DFT results

compound; space group; functional; shear modulus [GPa]; Young's modulus E [GPa]; experimental value
Mg2NBr; R-3m; r²SCAN; 52; 128; -
Nb2RuBa2KO9; P2/m; r²SCAN; 110; 274; -
RuFe3Ca2Ge4; P1; r²SCAN; 53; 134; -
Al2MgGeO6; P21/c; r²SCAN; 92; 233; -
Na7AgPd4Te8; Cm; r²SCAN+rVV10; 10.6; 28.8; -
ZnK2P; R-3m; r²SCAN; 5; 14; -
FeTh2C2; I4/mmm; r²SCAN; 72; 183; -
Ta2CN; I41/amd; r²SCAN; 162; 417; -
Re4ZrB5; Cmcm; r²SCAN; 112; 299; -
SnPbTe2; P4/mmm; r²SCAN+rVV10; 29; 73; -
Mn3Ge2Sb8; R-3; r²SCAN; 26; 65; -
FeCsP2O7; P21/c; r²SCAN+U; 41; 100; -
Ga2Fe4O9; C2/m; r²SCAN; 67; 177; -
Bi2AuIrY2; P-4m2; r²SCAN+D4; 43; 112; -
LiAlB4C4; P63mc; r²SCAN; 107; 264; -
CaSc2Rh3; P4/mmm; r²SCAN; 50; 130; -
Ni8Fe4Pa; I4/mmm; r²SCAN; 98; 251; -
MgW3O8; C2/m; r²SCAN+U; 99; 257; -
Cu2TaZr2C3; I4/mmm; r²SCAN; 137; 336; -
Mg15CaSi8; F-43m; r²SCAN; 46; 109; -
NiCuO2; Cmcm; r²SCAN+U; 66; 177; -
Os4Co3KO12; Im-3; r²SCAN; 81; 217; -
Ba6AuScAl2Ta2O18; Immm; r²SCAN; 91; 230; -
C3HBN; P-3m1; r²SCAN+rVV10; 102; 245; -
CoFeTiGe; F-43m; r²SCAN; 108; 270; -
B2O3-I; -; r²SCAN; 50; 114; B2O3 (amorphous): shear modulus = 6.9 GPa, Young's modulus = 17 GPa
PtNi; R-3m; r²SCAN; 105; 272; -
Al11FeMn3; P1; r²SCAN; 81; 193; -
Li26AgBi9; P63/mcm; r²SCAN+rVV10; 22.8; 54; -
Al2Ga2Co3; R-3m; r²SCAN; 79; 199; -
ZrTiS6; Pm; r²SCAN+rVV10; 26; 66; -
Fe2In3GaO9; Cmcm; r²SCAN+U+rVV10; 77; 205; -